Computed values

With Boltzmann equation in PET-OMat, on a structure that the potential relaxed and DFT didn't, we obtain for CrVO4-type VPO4 [Cmcm] (temperature: 600) (remark: without scattering by spins) a direction-averaged lattice thermal conductivity at 600 K from the phonon BTE with a machine-learning interatomic potential of 7.63 W/m·K, a lattice thermal conductivity along the most conductive direction at 600 K from the Boltzmann transport equation with a machine-learned potential of 8.84 W/m·K, a LTC in the most thermally resistive direction at 600 K from the phonon Boltzmann equation with MLIP force constants of 6.97 W/m·K, a lattice thermal conductivity anisotropy ratio κ_max/κ_min at 600 K (BTE, machine-learned potential) of 1.27, an average lattice thermal conductivity without isotope scattering at 600 K from the Boltzmann transport equation with a machine-learned interatomic potential of 7.63 W/m·K and a 600 K lattice thermal conductivity (LTC) along a from the Peierls–Boltzmann equation using a machine-learned potential of 8.84 W/m·K. Calculations on cubic MgAl₂O₄ [Fd-3m, No. 227] (temperature: 600) with Boltzmann equation in PET-OMat, on a structure that the potential relaxed and DFT didn't yield a direction-averaged lattice thermal conductivity at 600 K from the phonon BTE with a machine-learning interatomic potential of 12.90 W/m·K, a lattice thermal conductivity along the most conductive direction at 600 K from the Boltzmann transport equation with a machine-learned potential of 12.90 W/m·K, a LTC in the most thermally resistive direction at 600 K from the phonon Boltzmann equation with MLIP force constants of 12.90 W/m·K, a lattice thermal conductivity anisotropy ratio κ_max/κ_min at 600 K (BTE, machine-learned potential) of 1.00, an average lattice thermal conductivity without isotope scattering at 600 K from the Boltzmann transport equation with a machine-learned interatomic potential of 12.96 W/m·K and an average phonon linewidth-to-frequency ratio at 600 K from the Boltzmann transport equation with a machine-learned interatomic potential of 2.26 %.